DFT results

Formula	Symmetry	Case	Theory	Mean binding energy of H in the voids [eV]	Swelling on filling with H [%]	H atoms taken up per formula unit	Energy above rivals once filled with H [meV per atom]
rhombohedral AlCo$_3$Ce$_2$	R$\bar{3}$m, #166	element: H	r2SCAN meta-GGA	0.49	33.0	6	194